DFT results

ZnTe (zinc telluride) in F-43m, (111) ISF; PBEsol on r2SCAN geometries; fault energy per unit area 22.0 mJ/m²
interstitial H in amorphous InGaZnO4 of low density (5.53 g/cm³), charge -1, with H bonded to Zn at 1.65 Å, Zn at 1.74 Å, and 2.91 Å from the nearest O; r²SCAN (remark: a learned potential made the glass; this method's wavenumbers just missed their lab check); highest harmonic wavenumber of H 1638 cm⁻¹; Bader charge of H -0.43 e
zircon-type hafnium orthosilicate, Ta_Hf, Δμi = 0 for all elements, relative to the elemental phases; r2SCAN with HSE06 band edges (remark: not checked against measurements); formation energy (EF = Eg/2) 2.72 eV; defect charge state q (EF at midgap) 1 e
hcp Ru(10-10) with an ordered adlayer of one H atom per primitive surface cell, cut with its top layer 0.78 Å above the next, primitive surface cell; r²SCAN (remark: not checked against measurements; the layer's order was imposed; the layer has no moiré or disorder to scatter from); fraction of electrons undergoing interband reflection 0.47
the third intermediate in the aqueous cleavage of the Si-N bond of SiF3-NHSiH3 (a cluster model of silicon nitride) by HF, 3 further explicit waters, etchant at 1 mol/L, associative path; at this point: adduct; B3LYP-D4/C-PCM; Si–N(leaving group) distance 1.955 Å; new-bond length d(Si–O) 1.878 Å; bond angle between the newly attached and departing groups 88 degrees
AlN:In (8.33 cat%), layered hexagonal structure with the layers fixed flat, on a wurtzite-phase (0001) template at +2% epitaxial strain, single quasirandom Al44In4N48 supercell; r2SCAN+rVV10; mean Al charge state from Bader partitioning, positive for electron loss 2.52 e; mean In charge state from Bader partitioning, positive for electron loss 1.65 e; mean N charge state from Bader partitioning, positive for electron loss -2.45 e
Cl substituting for Ni at the Σ3 (112)[1-10] symmetric tilt grain boundary in CsCl-type NiAl, 2.49 solute atoms per nm²; LAK + Landauer transport (remark: the same calculation in r2SCAN missed its lab check on pure metals' clean boundaries; the solute changed the boundary's structure); added area-specific resistance vs. the undoped boundary 0.52 fΩ m²; specific resistance (resistance × area) 0.826 fΩ m²; electron reflection coefficient R (mean) 46.3 %; Landauer–Büttiker conductance per unit area 0.5609 ×10¹⁵ S/m²
initially clean Si(100)-p(2×2) with buckled dimers after adsorption of 1.7 HCl molecules per nm², lateral cell area of 1.18 nm²; r2SCAN+rVV10; number of broken back bonds per cell 0.0